SevenNet-l3i5 (machine-learned potential) predicts that As substituting for O (site 2 of 2) in NaHgPO4 (Cmcm) (1 in 16) has a substitutional energy of 4.25 eV. SG4 predicts that a neutral Rh vacancy (next to 8 Rh and 4 V) in VRh6Ga (P4/mmm) (32-atom cell, from the pure elements) (remark: doubtful: it includes the strain energy of another functional's geometry) has a ΔE_f of 2.77 eV.